Computed values

r2SCAN+U run on Mg2FeTeO6 [No. 1] finished: isochoric specific heat at 298 K = 0.561 J/(g K)